Mg2HgSeTe2 [I-4m2] was studied in GGA-PBEsol (remark: without LO-TO splitting), where its highest Γ-point phonon frequency equals 272 cm⁻¹.
NbWO5 [I4mm] was studied in MACE-MPA-0 (machine-learned potential) (remark: without LO-TO splitting), where its highest Γ-point phonon frequency equals 848 cm⁻¹.